Simulation summary

HSE gives the N_O–S_O center in α-quartz silica (P3221, no. 154) (ground-state configuration in each charge state) (remark: not checked against measurements) a relaxation volume ΔV_rel of the 0 charge state of 20.0 Å3.